DFT results

At the r²SCAN+rVV10 level, Ag2 Ge1 Hg1 S3 Te1 (Cm, no. 8) shows an EFG tensor eigenvalue V<sub>zz</sub> for Te of -50.7 ×10²¹ V/m² and an electric field gradient asymmetry η at the tellurium nucleus of 0.64.
At the r²SCAN level, Ti8Sb (I4/mmm) shows an EFG tensor eigenvalue V<sub>zz</sub> for Sb of -5.54 ×10²¹ V/m², an electric field gradient asymmetry η at the antimony nucleus of 0.00, a magnitude of the Sb quadrupole coupling constant of 72.8 MHz and a highest-frequency Sb NQR line of 21.8 MHz.